Computed values

* ThAu2In(110) surface in Fm-3m, no. 225, film thickness 5.0 Å: PET-OMat-S (machine-learned potential) E_surf 0.93 J m-2
* Ta3W3Mo in R3m, no. 160, point defect V_Ta^{0} (next to 2 Ta and 6 W), 28-atom cell, chemical potentials of the pure elements: optB88-vdW (remark: doubtful: it includes the strain energy of another functional's geometry) formation energy 3.66 eV
* In2NP in Pmm2, no. 25, point defect V_In^{0} (next to 4 P), 24 atoms/cell: r2SCAN average nearest-neighbor outward relaxation at the defect site -0.794 Å, maximum host-atom displacement 2.314 Å
* Y6C3Se2 in C2/m, no. 12, point defect V_C^{0} (site 2 of 2), 33 atoms/cell: PBEsol average DOS within approximately ±0.4 eV of the Fermi level 0.473 states/eV per atom
* SrMg2Ag in Cmcm, no. 63: PET-OMAD-S (machine-learned potential) ΔE_f -0.21 eV per atom
* CaTiO3 (calcium titanate) in R-3, no. 148, (10-11)-oriented surface, film thickness 4.4 Å: LDA calculated minimum direct band gap 3.591 eV [measured: bulk CaTiO3 (orthorhombic perovskite, Pnma): smallest direct gap = 3.5 eV (Gamma-Gamma, approximate)]
* 1T-vanadium diselenide, point defect Bi_Se, 1/18 substitution: rVV10 average DOS within approximately ±0.4 eV of the Fermi level 0.699 states/eV per atom, spin polarization P close to the Fermi level 5.93 %, net μ_spin per cell 5.038 μB, largest on-site spin moment 1.128 μB
* Ni2InTe in Pbcm, no. 57: r2SCAN a-axis length 8.000 Å, cell length b 6.807 Å, c 5.119 Å, density 8.574 g cm⁻³, average nearest-neighbour interatomic distance 2.559 Å, min. internuclear distance 2.530 Å
* La2AsSe in Pmmn, no. 59, point defect V_La^{0} (next to 2 As and 4 Se), 32-atom cell, chemical potentials of the pure elements: r2SCAN (remark: doubtful) formation energy 3.11 eV
* In4SSe2Te3 in Cm, no. 8, point defect Br_Te (site 1 of 3), 1/9 substitution: LDA average DOS within approximately ±0.4 eV of the Fermi level 0.219 states/eV per atom
* hexagonal palladium monotelluride: TM (remark: doubtful: it includes the strain energy of another functional's geometry) ΔE_f -0.35 eV per atom [measured: formation enthalpy = -39 kJ/mol, or -0.2 eV/atom (298 K)]
* YGa3Al2(10-10) surface in P-3m1, no. 164, film thickness 7.8 Å: PBEsol E_surf 1.10 J m-2